First-principles data

formula; symmetry; case; experimental value; method; remark; calculated bandgap energy [eV]
AlCu3Nb; Cmcm; +1.5% uniaxial strain parallel to [001]; -; HSE12; -; 0.0
InNbO4; P2/c; +1% biaxial strain in the (001) plane; -; HSE06 hybrid DFT; -; 4.8
Mg2Ge3ZnO6; Pm; -; -; r2SCAN meta-GGA; -; 1.4
Ga2SrBaF10; Imm2; -; -; SOGGA; -; 5.0
Hg3Zn2S5; R3m; -1% biaxial strain in the (11-20) plane; -; HSE06 hybrid DFT; -; 1.0
YNi2Ga; P63/mmc; -3% biaxial strain in the (0001) plane; -; r2SCAN meta-GGA; -; 0.0
Ga2Bi2Te3S3; Pm; -; -; HSE06+D3; -; 0.5
PdPt4MgSb; P4/mmm; +1.5% (001) biaxial strain; -; HSE06 hybrid DFT; -; 0.0
AlLaBi2O6; R3; -; -; DD-RSH-CAM; -; 4.6
MoWY2Si2C; Cm; -2% uniaxial strain parallel to [001]; -; DFT-LDA; -; 0.0
Al2Co5Mo; R-3m; -; -; HISS; -; 0.0
C5H5ClIP; P21/m; -; -; HLE16; -; 3.3
SnPdAgAu; Ama2; -; -; TM; -; 0.0
AlInB2N4; I-42m; -; -; HSE06 hybrid DFT; -; 4.2
Cu2Co; P-3m1; +1.5% (0001) biaxial strain; -; DFT (PBEsol); -; 0.0
Li2Pt2La4In7Mg; P1; -1.5% (001) biaxial strain, out-of-plane dimension fixed; -; HSE06 hybrid DFT; -; 0.0
CoNiCu; P3m1; at 8 GPa; -; DFT-LDA; -; 0.0
VNa2S2F; C2/m; pressure: 4 GPa; -; HSE06 hybrid DFT; doubtful; 1.6
MgZrPdHg; F-43m; -; -; vdW-DF-cx; -; 0.0
Ni4In; Immm; keeping the PtNi4 lattice; -; BEEF-vdW; -; 0.0
AgLiMnAsTe4; I-4; -; -; DFT (PBEsol); -; 0.0
infinite-layer NiGdO2; -; -; -; PBEsol+DMFT; 4f levels left out; 0.0
Pb4CdS4Se; R3m; +1.5% uniaxial strain parallel to [11-20]; -; WC; -; 0.5
SrMnSn; P4/nmm; at 0.5 GPa; -; r2SCAN meta-GGA; doubtful: the gap is so narrow that the bands may be crossed or inverted; 0.1
C2H3AgClN; P21/m; -; -; SG4; -; 3.3
Al3Fe5; Im-3m; +1% (001) biaxial strain; -; HSE06 hybrid DFT; -; 0.0
CoTa8; I4/mmm; -2% (001) biaxial strain; -; HSE06 hybrid DFT; -; 0.0
VZr2Hf3N6; P3m1; +2% (0001) biaxial strain, out-of-plane dimension fixed; -; r2SCAN+D3(BJ); -; 0.0
silver indium diselenide; Fdd2; -; AgInSe2 (chalcopyrite, I-42d): band gap 1.24 eV (300 K); r2SCAN0; -; 1.8
C3H6MoN2O6; P21/m; pressure: 3 GPa; -; evGW0@r2SCAN; -; 5.9
Pt2BaP; I41/amd; +1.5% (110) biaxial strain; -; MGGAC; -; 0.0
Mn4NbTi; P-3m1; -; -; HSE06 hybrid DFT; -; 0.0